Simulation summary

formula & symmetry & case & method & ΔE_sub [eV] \\
\hline
LuO4Ta & P2/c & Ir_Lu defect, 1-in-4 replacement & PBEsol & 8.99 \\